{"compound": "β-MoNi4", "system": "-3% biaxial strain in the (001) plane", "method": "HISS", "electronic density of states near the Fermi level (within about 0.2 eV) [states/eV per atom]": 0.592, "strain energy per atom [meV per atom]": 18.13, "average in-plane stress (tensile positive) [GPa]": -9.142}
{"compound": "Si2GeC", "space_group": "Cm", "method": "GGA-PBEsol", "ω_max(Γ) of the simulation cell [cm⁻¹]": 763.4, "formation energy referenced to the P63mc phases of SiC and SiGe [meV per atom]": 238.7}